Computed values

Formula & Symmetry & Method & Result \\
\hline
cerium silver selenide (CeAg8Se6) & R-3, No. 148 & r2SCAN meta-GGA & mean Bader atomic volume of silver 19.3 Å³; mean Bader atomic volume of cerium 19.6 Å³; mean Bader atomic volume of selenium 29.4 Å³ \\
LaWO4Cl & Pnma & r2SCAN meta-GGA & mean Bader atomic volume of lanthanum 18.6 Å³; mean Bader atomic volume of tungsten 10.1 Å³; mean Bader atomic volume of oxygen 14.0 Å³; mean Bader atomic volume of chlorine 27.5 Å³ \\
tetragonal Al$_{2}$PdZr & P4/mmm & r2SCAN meta-GGA & mean Bader atomic volume of zirconium 17.4 Å³; mean Bader atomic volume of palladium 23.3 Å³; mean Bader atomic volume of aluminum 12.8 Å³ \\
orthorhombic NH$_{4}$HF$_{2}$ & Pmna & r2SCAN+rVV10 & mean Bader atomic volume of nitrogen 14.9 Å³; mean Bader atomic volume of hydrogen 2.1 Å³; mean Bader atomic volume of fluorine 16.6 Å³ \\
CsZnCrTe3 & P21/m & r2SCAN+rVV10 & mean Bader atomic volume of cesium 38.9 Å³; mean Bader atomic volume of zinc 15.5 Å³; mean Bader atomic volume of chromium 12.8 Å³; mean Bader atomic volume of tellurium 41.5 Å³ \\
Cs2ZnSiTe4 & Fddd, No. 70 & r2SCAN+rVV10 & mean Bader atomic volume of cesium 41.9 Å³; mean Bader atomic volume of zinc 16.6 Å³; mean Bader atomic volume of silicon 15.3 Å³; mean Bader atomic volume of tellurium 50.0 Å³ \\
triclinic C$_{4}$H$_{14}$N$_{3}$O$_{12}$S$_{2}$Tb & P$\bar{1}$ & r2SCAN+rVV10 & mean Bader atomic volume of nitrogen 5.8 Å³; mean Bader atomic volume of hydrogen 5.4 Å³; mean Bader atomic volume of terbium 13.1 Å³; mean Bader atomic volume of carbon 10.8 Å³; mean Bader atomic volume of oxygen 15.6 Å³; mean Bader atomic volume of sulfur 15.6 Å³ \\
monoclinic Cs$_{4}$HBr$_{2}$F & P2/m & r2SCAN+rVV10 & mean Bader atomic volume of cesium 39.5 Å³; mean Bader atomic volume of hydrogen 20.2 Å³; mean Bader atomic volume of bromine 45.9 Å³; mean Bader atomic volume of fluorine 19.8 Å³ \\
tetragonal CuNi$_{9}$Hf$_{2}$ & P4/mmm & r2SCAN meta-GGA & mean Bader atomic volume of hafnium 11.8 Å³; mean Bader atomic volume of nickel 12.1 Å³; mean Bader atomic volume of copper 10.8 Å³ \\
tetragonal ScLaAs & P4/nmm & r2SCAN+rVV10 & mean Bader atomic volume of lanthanum 27.0 Å³; mean Bader atomic volume of scandium 14.4 Å³; mean Bader atomic volume of arsenic 32.9 Å³ \\
La3Cu8Ga3 & C2/m & r2SCAN meta-GGA & mean Bader atomic volume of lanthanum 21.6 Å³; mean Bader atomic volume of copper 16.2 Å³; mean Bader atomic volume of gallium 18.3 Å³ \\
orthorhombic Ga$_{4}$Au$_{3}$Ca$_{2}$ & Cmce & r2SCAN meta-GGA & mean Bader atomic volume of calcium 14.1 Å³; mean Bader atomic volume of gold 25.3 Å³; mean Bader atomic volume of gallium 18.2 Å³ \\
cubic InMgScCa & F$\bar{4}$3m & r2SCAN meta-GGA & mean Bader atomic volume of calcium 15.0 Å³; mean Bader atomic volume of scandium 17.2 Å³; mean Bader atomic volume of magnesium 22.5 Å³; mean Bader atomic volume of indium 46.5 Å³ \\
La2Cu2O5 & C2/m & r2SCAN+U & mean Bader atomic volume of lanthanum 17.8 Å³; mean Bader atomic volume of copper 12.3 Å³; mean Bader atomic volume of oxygen 13.3 Å³ \\
tetragonal NiCu$_{4}$Se$_{4}$ & I$\bar{4}$2m & r2SCAN meta-GGA & mean Bader atomic volume of copper 13.9 Å³; mean Bader atomic volume of nickel 12.2 Å³; mean Bader atomic volume of selenium 25.2 Å³ \\
RbK2H3 & Immm & r2SCAN meta-GGA & mean Bader atomic volume of rubidium 31.3 Å³; mean Bader atomic volume of potassium 24.6 Å³; mean Bader atomic volume of hydrogen 21.4 Å³ \\
monoclinic Ta$_{4}$Ti$_{2}$C$_{3}$Sb$_{3}$ & C2/c & r2SCAN meta-GGA & mean Bader atomic volume of titanium 9.6 Å³; mean Bader atomic volume of tantalum 13.5 Å³; mean Bader atomic volume of carbon 12.6 Å³; mean Bader atomic volume of antimony 25.0 Å³ \\
NaSr2GaP3 & C2/m & r2SCAN meta-GGA & mean Bader atomic volume of sodium 9.9 Å³; mean Bader atomic volume of strontium 19.7 Å³; mean Bader atomic volume of gallium 14.6 Å³; mean Bader atomic volume of phosphorus 34.7 Å³ \\
tetragonal Pd$_{5}$FeMn$_{2}$ & I4/mmm & r2SCAN meta-GGA & mean Bader atomic volume of manganese 11.0 Å³; mean Bader atomic volume of iron 12.0 Å³; mean Bader atomic volume of palladium 16.6 Å³ \\
hexagonal In$_{3}$AuRh$_{2}$Mg$_{3}$ & P$\bar{6}$2m & r2SCAN meta-GGA & mean Bader atomic volume of magnesium 6.0 Å³; mean Bader atomic volume of rhodium 24.3 Å³; mean Bader atomic volume of gold 30.9 Å³; mean Bader atomic volume of indium 21.7 Å³ \\
monoclinic Ce$_{2}$Rb$_{5}$F$_{12}$ & C2/m & r2SCAN+U & mean Bader atomic volume of rubidium 26.5 Å³; mean Bader atomic volume of cerium 15.4 Å³; mean Bader atomic volume of fluorine 16.4 Å³ \\
tetragonal ordered Ni$_{7}$Ga$_{0.5}$Al$_{0.5}$ & P4/mmm & r2SCAN meta-GGA & mean Bader atomic volume of nickel 11.2 Å³; mean Bader atomic volume of gallium 10.9 Å³; mean Bader atomic volume of aluminum 5.0 Å³ \\
monoclinic Cu$_{2}$GeF$_{8}$ & C2/m & r2SCAN+U+rVV10 & mean Bader atomic volume of copper 9.4 Å³; mean Bader atomic volume of germanium 5.4 Å³; mean Bader atomic volume of fluorine 12.8 Å³ \\
Ca6Pd3Au & P21/m & r2SCAN meta-GGA & mean Bader atomic volume of calcium 17.2 Å³; mean Bader atomic volume of palladium 43.6 Å³; mean Bader atomic volume of gold 41.4 Å³ \\
monoclinic Nb$_{4}$CS$_{5}$ & C2/m & r2SCAN meta-GGA & mean Bader atomic volume of niobium 12.2 Å³; mean Bader atomic volume of carbon 11.7 Å³; mean Bader atomic volume of sulfur 22.7 Å³ \\
orthorhombic Pt$_{5}$Pd$_{5}$Ba$_{2}$ & Pmmm & r2SCAN meta-GGA & mean Bader atomic volume of barium 22.6 Å³; mean Bader atomic volume of palladium 16.9 Å³; mean Bader atomic volume of platinum 20.2 Å³ \\
monoclinic AlGaZrSc & P2/m & r2SCAN meta-GGA & mean Bader atomic volume of scandium 12.4 Å³; mean Bader atomic volume of zirconium 17.5 Å³; mean Bader atomic volume of gallium 23.5 Å³; mean Bader atomic volume of aluminum 22.3 Å³ \\
Sn3AsSe2 & I4/mmm & r2SCAN+rVV10 & mean Bader atomic volume of tin 22.9 Å³; mean Bader atomic volume of arsenic 27.2 Å³; mean Bader atomic volume of selenium 28.9 Å³ \\
Hf4InSiC2 & P-6m2 & r2SCAN meta-GGA & mean Bader atomic volume of hafnium 13.6 Å³; mean Bader atomic volume of indium 27.3 Å³; mean Bader atomic volume of silicon 22.7 Å³; mean Bader atomic volume of carbon 14.0 Å³ \\
hexagonal ZnScGe & P6$_{3}$/mmc & r2SCAN meta-GGA & mean Bader atomic volume of scandium 11.8 Å³; mean Bader atomic volume of zinc 16.4 Å³; mean Bader atomic volume of germanium 24.9 Å³ \\
tetragonal Bi$_{2}$Pd$_{9}$Mn & P4/mmm & r2SCAN meta-GGA & mean Bader atomic volume of manganese 11.3 Å³; mean Bader atomic volume of palladium 16.6 Å³; mean Bader atomic volume of bismuth 18.4 Å³ \\
CsKGeF6 & P312 & r2SCAN meta-GGA & mean Bader atomic volume of cesium 38.4 Å³; mean Bader atomic volume of potassium 19.9 Å³; mean Bader atomic volume of germanium 5.5 Å³; mean Bader atomic volume of fluorine 16.8 Å³ \\